[DFT-r2SCAN] MgHfZn₄(10-10) surface (space group #191), 2 Zn termination above MgHf: outer atoms move out from slab middle (Zn) = 0.01 Å
[DFT-r2SCAN] AlV₂O₄(110) surface (space group #141), a half-occupied layer of Al termination above V₂O₄: work function = 4.48 eV
[DFT-HSE06] CaF₂ (space group #225), F-H pair (Fᵢ–Hᵢ): binding energy (positive if they attract) (F_i(0) + H_i(+1) → F_i–H_i(+1)) = 0.20 eV, binding energy (positive if they attract) (F_i(-1) + H_i(+1) → F_i–H_i(0)) = 1.48 eV, binding energy (positive if they attract) (F_i(-1) + H_i(-1) → F_i–H_i(-2)) = -0.35 eV
[DFT-r2SCAN] SrLaRh4 (space group F-43m), (110) surface, ending in half a plane of Rh over SrLaRh2: surface energy = 1.50 J/m²
[DFT-HSE06] θ-Al2O3 (space group C2/m), F on O's site next to Mg on Al's site: metastable transition level above valence band (-1/-2) = 6.03 eV, metastable transition level below conduction band (-1/-2) = 0.54 eV
[DFT-HSE06] Na₂SrMg(PO₄)₂(102) surface (space group #15), Na (out of Na₂SrMgO₂) termination above O, O, O, P, NaSrMgO₂ (out of Na₂SrMgO₂) and P, from the bulk band edges: ionization potential = 5.69 eV
[r2SCAN+rVV10] MoS₁.₂₇₃Te₀.₇₂₇ (space group #160), random substitutional alloy: mean nearest neighbour distances (Mo–S) = 2.41 Å, mean nearest neighbour distances (Mo–Te) = 2.71 Å
[r2SCAN+rVV10] Tl₃ScS₃ (space group #11): nearest neighbours (Sc–S) = 2.58 Å, nearest neighbours (Tl–S) = 2.87 Å
[r2SCAN with HSE06 band edges] beta-Ga₂O₃ (space group #12), Cl substituting for O (Cl_O), 4i, frac. coords. 0.16 0 0.61, growth conditions minimizing the defect's E_form (remark: further charges may be stable): formation energy with Fermi level in mid gap = 0.25 eV
[r2SCAN with HSE06 band edges] orthorhombic Ca2Si (space group Pnma), C on Si's site, in the growth that favours it most: formation energy with Fermi level in mid gap = 1.70 eV
[r2SCAN+rVV10] K₃As(10-11) surface (space group #194), K termination above 2 K: calculated gap at face = 0.30 eV
[r2SCAN+rVV10 with HSE06 band edges] GeSe₂ (space group #43), F substituting for Se (F_Se), 16b (0.06 0.13 0.67), allowed μi giving the lowest defect E_form: formation energy with Fermi level in mid gap = 1.23 eV